First-principles data

Calculations on BaS$_2$ (space group C2/c, #15) with r2SCAN+rVV10, quasi-harmonic to first order yield an average linear CTE at 300 K (r2SCAN) of 13.1 ppm/K, a mean linear CTE (300–1000 K, r2SCAN) of 13.6 ppm/K and a r2SCAN-calculated mean Grüneisen constant at 300 K of 1.17.